First-principles data

With PBEsol+D3(BJ), we obtain for ordered Rb0.5Na0.5H (space group P4/mmm) (remark: doubtful: the cell and its end members may not have kept one structure) a mixing energy relative to NaH and RbH in the Fm-3m structure of 111.4 meV/atom.